Calculated properties

Task: estimate the r2SCAN+rVV10 result for hexagonal Zr5Ge3 (10-11) on top of β-MoTe2 (001).
Answer: W_sep 1.58 J/m², shortest interfacial contact distance 2.82 Å and contact potential -1.48 eV

Q: What does r²SCAN give for ZrSi2/Cd2SeTe (001)?
A: The interface energy per unit area is -0.13 J/m².

Task: estimate the r2SCAN+rVV10 result for orthorhombic CrB (010) on top of orthorhombic Sr3Sn2O7 (100) (remark: this method failed a lab check: work of separation).
Answer: W_sep 1.20 J/m²

Task: estimate the r2SCAN with HSE06 band edges result for Rh2P/4H-SiC (0001) (remark: this method failed its lab check).
Answer: Schottky barrier Φ_n 1.37 eV and Schottky barrier Φ_p 1.77 eV